Computed values

compound	space group	system	expt.	theory	remark	result
Pb3CdSn2Te6	Amm2, No. 38	-	-	rev-vdW-DF2	-	E_form -0.36 eV atom⁻¹
Ti6InSb2	P-62m, No. 189	-	-	HSE06 hybrid DFT	-	calculated bandgap 0.00 eV
Y4SbP2Se	P2/m, No. 10	-	-	r2SCAN meta-GGA	-	lowest zone-centre optic mode frequency (negative when imaginary) 93.35 cm⁻¹
YSH	P63/mmc, No. 194	(11-20) biaxial strain, ε = -1%	-	DFT (PBEsol)	-	lowest zone-centre optic mode frequency (negative when imaginary) 134.4 cm⁻¹
SrZn2	P6/mmm, No. 191	-	-	DFT-LDA	-	E_form -0.22 eV atom⁻¹
GaSb3N3As	P3m1, No. 156	-	-	r2SCAN meta-GGA	-	lowest zone-centre optic mode frequency (negative when imaginary) 12.86 cm⁻¹
Co2NiGe2	R3m, No. 160	at 8 GPa	-	DFT (PBEsol)	-	mean atomic volume 11.2 A^3/atom
TiSe	P63/mmc, No. 194	-0.5% strain applied along the [0001] axis	-	HSE06 hybrid DFT	without LO-TO splitting	maximum zone-center phonon frequency (no LO-TO splitting) 282 cm⁻¹
cubic perovskite BaSiO3	-	-	-	rigid-ion Morse (force field)	without LO-TO splitting	maximum zone-center phonon frequency (no LO-TO splitting) 740 cm⁻¹
Ag2SnSTe2	Cmc21	-	-	DFT (PBEsol)	-	calculated bandgap 0.00 eV
Sn2Si7C	R3m, No. 160	-	-	MACE-MPA-0 (machine-learned potential)	-	E_form 0.24 eV atom⁻¹
Cu2SiS3	Cmc21, No. 36	+2% strain applied along the [100] axis	Cu2SiS3 (high-temperature form, Cmc21): a = 3.684, c = 6.004 Å (298 K, on the paper's own axes); unstrained Cu2SiS3 (high-temperature form, Cmc21): density 3.81 g/cm³	r2SCAN meta-GGA	-	unit-cell edge length a 11.13 angstrom; lattice parameter b 6.303 angstrom; unit cell dimension c 6.022 angstrom; ρ 3.952 g/cm3; mean NN distance 2.176 angstrom; distance from silicon to the closest atom in its first coordination shell 2.104 angstrom
In3Li	Pm-3m	-	-	PET-OMAD-S (machine-learned potential)	-	mean atomic volume 22.4 A^3/atom
Ti2VMoC4	P2/m, No. 10	-	-	DFT (PBEsol)	-	lowest zone-centre optic mode frequency (negative when imaginary) 176.5 cm⁻¹; λe-ph 0.581; electronic mean free path at T = 300 K 4.090 nm
V3HfCN3	I4mm, No. 107	keeping the Ti3HfCN3 lattice	-	DFT (PBEsol)	-	total magnetic moment per atom 0.09 μB/atom
NaLiTiTeO6	R3, No. 146	-	-	MACE-MPA-0 (machine-learned potential)	-	ΘD (elastic) 398.2 K
Ag4CaAs2	R-3m, No. 166	keeping the Ag4CaSb2 lattice	-	TM	-	density of states within about 0.2 eV of the Fermi energy 0.103 states/eV per atom
PbSnS2	Amm2, No. 38	-	-	vdW-DF-C09	-	lowest zone-centre optic mode frequency (negative when imaginary) -38.06 cm⁻¹
L12 Pt3Ag	Pm-3m, No. 221	+1% strain applied along the [110] axis	-	r2SCAN meta-GGA	-	ρ 18.36 g/cm3; mean NN distance 2.803 angstrom; distance from silver to the closest atom in its first coordination shell 2.803 angstrom; longest Ag–neighbour distance in the first coordination sphere 2.834 angstrom; mean strain normal to the load axis -0.367 %
B2NAs	P-4m2, No. 115	-1.6% strain applied along the [001] axis	-	r2SCAN meta-GGA	-	mean atomic volume 9.5 A^3/atom
TiPtSi	F-43m, No. 216	(001) biaxial strain, ε = +0.5%	-	DD-RSH-CAM	-	calculated bandgap 1.46 eV
Nb5Ru	P4/mmm, No. 123	+1.6% strain applied along the [100] axis	-	PET-OMat-S (machine-learned potential)	-	strain energy per atom 2.306 meV/atom; tension-positive uniaxial stress 2.617 GPa
HgZn3SSe3	P3m1, No. 156	-	-	MACE-MPA-0 (machine-learned potential)	-	lowest zone-centre optic mode frequency (negative when imaginary) 24.85 cm⁻¹
Co3PtAl4	R3, No. 146	-	-	HSE06 hybrid DFT	doubtful	E_form -0.65 eV atom⁻¹